First-principles data

When CoHf2O5 (P6_3/mmc) is calculated with r²SCAN+U, the formation energy is -3.06 eV/atom.
We ran HSE06+D3 on BiCd2Cl7 (P21) and found that its formation energy is -1.17 eV/atom.
When TiCoNi2Sb4 (P2/m) is calculated with r²SCAN+rVV10, the formation energy is -0.24 eV/atom.
When WAsO4 (Pmc21) is calculated with r²SCAN+rVV10, the formation energy is -1.83 eV/atom.
We ran DFT (r2SCAN) on CeY2H6 (Immm) and found that its formation energy is -0.75 eV/atom.
When FeReF7 (P1) is calculated with r²SCAN+U+rVV10, the formation energy is -2.36 eV/atom.
We ran r²SCAN+rVV10 on PdSnS3 (Pbam) and found that its formation energy is -0.41 eV/atom.
We ran DFT (r2SCAN) on Ag2NbO3 (Pmma) and found that its formation energy is -1.69 eV/atom.
When Ga2RuO6 (P-31m) is calculated with DFT (r2SCAN), the formation energy is -1.45 eV/atom.
When Mg2Ga2O3 (Pm) is calculated with DFT (r2SCAN), the formation energy is -2.15 eV/atom.
When HgSe (P4_2/mnm) is calculated with r²SCAN+rVV10, the formation energy is -0.18 eV/atom. When HgSe (F-43m) is measured, the formation enthalpy is -10.4 kcal/mol, or -0.225 eV/atom (298 K).
When WS4 (P4/mcc) is calculated with r²SCAN+rVV10, the formation energy is -0.24 eV/atom.
We ran DFT (r2SCAN) on Ir2CoAl (P4/mmm) and found that its formation energy is -0.44 eV/atom.
We ran DFT (r2SCAN) on Ba2TiSiP4 (P-4m2) and found that its formation energy is -0.83 eV/atom.
When RhAu3Sb2 (P2_1/m) is calculated with r²SCAN+rVV10, the formation energy is -0.21 eV/atom.
We ran r²SCAN+rVV10 on CoAu2Mo2Te5 (P2_1/m) and found that its formation energy is -0.16 eV/atom.
We ran r²SCAN+U on Ni2O(AsO4) (C2/c) and found that its formation energy is -1.24 eV/atom.
We ran DFT (r2SCAN) on Sr2SbF (P42/mmc) and found that its formation energy is -2.25 eV/atom.
We ran r²SCAN+U on BaCoInO4 (P2_12_12_1) and found that its formation energy is -1.93 eV/atom.
When CaLa2PtO6 (P21/m) (no spin) is calculated with DFT (r2SCAN), the formation energy is -2.73 eV/atom.
We ran r²SCAN+rVV10 on PtVSbS6 (P-1) and found that its formation energy is -0.57 eV/atom.
When SrVO3 (R-3m) is calculated with DFT (r2SCAN), the formation energy is -3.01 eV/atom.
We ran r²SCAN+rVV10 on FeGeTe3 (Cc) and found that its formation energy is 0.02 eV/atom.
We ran DFT (r2SCAN) on Sc3ZrN (P2_1/m) and found that its formation energy is -0.79 eV/atom.
We ran r²SCAN+rVV10 on FeScGeSe5 (Cm) and found that its formation energy is -0.78 eV/atom.
We ran DFT (r2SCAN) on SrYO(BO3) (Amm2) and found that its formation energy is -3.32 eV/atom.
When Fe3Ga5O12 (P-3m1) is calculated with hybrid DFT (HSE06), the formation energy is -1.78 eV/atom.
When PdInF5 (Pnna) is calculated with DFT (r2SCAN), the formation energy is -2.15 eV/atom.
When CoMn2S3 (R-3m) is calculated with r²SCAN+rVV10, the formation energy is -0.84 eV/atom.
We ran r²SCANh on TlCd2AuS4 (I4/m) and found that its formation energy is -0.45 eV/atom.
We ran r²SCAN+rVV10 on TeI2 (I4_1/amd) and found that its formation energy is 0.09 eV/atom.
We ran DFT (r2SCAN) on AgBO2 (I-4m2) and found that its formation energy is -1.47 eV/atom.